| Compound | Case | Method | O-La bond distance [angstrom] |
|---|---|---|---|
| bare hexagonal La2O3(0001) | surface O atom (bonded to 3 La; level with the surface's top heavy atom; one of 9 alike) | r²SCAN+rVV10 | 2.35 |